Formula  Space group  Theory  Result
Ca3Ge4Pd4  Immm  r²SCAN  London magnetic penetration depth of the defect-free crystal (r2SCAN plus any SOC correction) 55 nm; ξ0 (clean limit, r2SCAN + any SOC correction) 1250 nm; λ × mean-squared phonon energy from r2SCAN (SOC correction included, if any) 92 meV²; ω_log 10.9 meV
B3NbSc  Cmcm  r²SCAN  London magnetic penetration depth of the defect-free crystal (r2SCAN plus any SOC correction) 49 nm; ξ0 (clean limit, r2SCAN + any SOC correction) 5159 nm; electron–phonon coupling constant times mean square phonon energy 989 meV²; logarithmic average phonon frequency ω_log in r2SCAN, including any spin-orbit correction 45.5 meV
N2Ti3  R-3c  r²SCAN  London magnetic penetration depth of the defect-free crystal (r2SCAN plus any SOC correction) 79 nm; superconducting coherence length in the clean limit 973 nm; λ × mean-squared phonon energy from r2SCAN (SOC correction included, if any) 569 meV²; logarithmic average phonon frequency ω_log in r2SCAN, including any spin-orbit correction 32.9 meV
CuAl5  P4/mmm  r²SCAN  London magnetic penetration depth of the defect-free crystal (r2SCAN plus any SOC correction) 24 nm; ξ0 (clean limit, r2SCAN + any SOC correction) 3824 nm; λ × mean-squared phonon energy from r2SCAN (SOC correction included, if any) 313 meV²; logarithmic average phonon frequency ω_log in r2SCAN, including any spin-orbit correction 22.9 meV